Calculated properties

According to DFT-r2SCAN, Mg2MoCr3C2 (space group P6_3/mmc) has a net magnetization of 0.00 μB per atom.

According to HSE06+D3, V2MoO7 (space group P-1) has a calculated energy gap of 2.14 eV.

According to DFT-r2SCAN, Ti2FeCoSi (space group P4/nmm) has a maximum atomic magnetic moment μ_max of 0.86 μ_B, a saturation magnetisation μ_0M_s of 0.06 T and a magnitude of the spin polarization at the Fermi level of 30 %.

According to DFT-r2SCAN, SrTiC (space group P6_3/mmc) has an E_f of 0.06 eV atom⁻¹.